DFT results

| formula | symmetry | system | theory | remark | static permittivity | expt. |
|---|---|---|---|---|---|---|
| MgCsRbBrCl3 | I4mm, #107 | - | PBEsol | - | 7 | - |
| MgGa2Te3Se | P1 | - | r2SCAN | - | 10 | - |
| AgInC4N4 | P-43m | at 1.5 GPa | LDA | - | 3 | - |
| Cd3PbSe4 | I-42m, #121 | - | PBEsol | - | 12 | - |
| zinc-blende ZnS | F-43m | +2% uniaxial strain along [001], other dimensions held | r2SCAN | - | 9 | unstrained ZnS (sphalerite, F-43m): static permittivity = 8.3 (mineral) |
| ordered Al0.5In0.5O | I4mm, #107 | under uniaxial strain of -2% in the [110] direction | r²SCAN+D4 | - | 9 | - |
| strontium peroxide | Immm, #71 | - | PBEsol | - | 9 | - |
| OsSi4P4 | P1, #1 | +3% strain along the [010] axis, no transverse cell relaxation | PBEsol | - | 19 | - |
| Cs3RbS2 | P-4m2 | at 0.5 GPa | r2SCAN | - | 6 | - |
| BaMoO4 | P21/m | - | PBEsol | - | 11 | BaMoO4 (I41/a): static permittivity = 9.3 (ceramic, microwave frequency) |
| Ca2SrRa3Se3Te3 | Cm, #8 | - | PBEsol | - | 13 | - |
| LaCO3F | P-62m | - | r²SCAN+D3(BJ)-ATM | - | 13 | - |
| Cu2ScYO2S2 | P4mm, #99 | - | r²SCAN+D3(BJ)-ATM | - | 30 | - |
| TaLi7O6 | R3, #146 | (0001) biaxial strain, ε = +2.4% | r2SCAN | - | 13 | - |
| hexagonal perovskite Ta4Ba5O15 | - | (0001) biaxial strain, ε = +2% | r2SCAN | - | 66 | unstrained Ta4Ba5O15 (P-3m1): static permittivity = 28 (ceramic, at 5.55 GHz) |
| SrCaPb2TeSeS2 | Pm | - | PBEsol | - | 31 | - |
| BaSi6N8O | Imm2, #44 | under 3 GPa | r2SCAN | - | 11 | - |
| CdNa2KH5 | Immm, #71 | - | r2SCAN | - | 15 | - |
| ordered Cd2Si0.5Ge0.5O4 | F-43m, #216 | - | PBEsol | doubtful | 12 | - |
| wurtzite zinc(II) selenide | P6_3mc, #186 | (10-10) biaxial strain, ε = -4.5% | r²SCAN+D4 | - | 9 | unstrained ZnSe (phase not stated): static permittivity = 9.1 (single crystal, low frequency, cubic) |
| AcBr2I | Cmcm, #63 | +3% strain along the [010] axis, no transverse cell relaxation | PBEsol | - | 10 | - |
| scheelite-type lutetium orthovanadate | I4_1/a, #88 | (110) biaxial strain, ε = +1.2% | PBEsol | - | 17 | - |
| PbTlBr3 | R3c, #161 | - | PBEsol | - | 19 | - |
| ScGaN2 | R3m | on the lattice of ScAlN2 | r2SCAN | - | 11 | - |
| RbClF2 | R-3m, #166 | lattice fixed to that of KClF2 | PBEsol | - | 5 | - |
| wurtzite BeO | P63mc | +6.75% shear strain between [1-100] and [11-20] | PBEsol | - | 7 | unstrained BeO (P63mc): static permittivity = 6.5 (ceramic, at 1 MHz) |
| NaLuO2 | P63/mmc | at 4 GPa | PBEsol | - | 14 | - |
| antifluorite dimagnesium carbide | - | - | PBEsol | - | 17 | - |
| ordered Mg0.4Zn0.6S | Imm2, #44 | - | PBEsol | - | 8 | - |
| RbAg2RhF6 | R-3 | - | PBEsol | - | 7 | - |
| NaAcTe2 | R-3m | - | r2SCAN | - | 14 | - |
| potassium azide | P4/mmm, #123 | - | PBEsol | - | 6 | KN3 (I4/mcm): static permittivity = 6.9 |